When alpha-bismuth trioxide is calculated with the RPA on two polymorphs, the correction by the RPA to the energy above the start is 0.0 meV per atom, the energy above the start by the RPA is 0.0 meV per atom and the lowering by the RPA of the energy above the start is 0.0 meV per atom.
When orthorhombic strontium dioxide (SrO<sub>2</sub>) (Immm) is calculated with the RPA on two polymorphs, the correction by the RPA to the energy above the start is 0.0 meV per atom, the energy above the start by the RPA is 0.0 meV per atom and the lowering by the RPA of the energy above the start is 0.0 meV per atom.
We ran the RPA on two polymorphs on wakefieldite (yttrium vanadate) and found that its correction by the RPA to the energy above the start is 0.0 meV per atom and its energy above the start by the RPA is 0.0 meV per atom.
When monoclinic Mg<sub>2</sub>NbN<sub>3</sub> (C2/c) is calculated with the RPA on two polymorphs, the correction by the RPA to the energy above the start is 0.0 meV per atom and the energy above the start by the RPA is 0.0 meV per atom.
When monazite-type calcium selenate is calculated with the RPA on two polymorphs, the correction by the RPA to the energy above the start is 0.0 meV per atom, the energy above the start by the RPA is 0.0 meV per atom and the lowering by the RPA of the energy above the start is 0.0 meV per atom.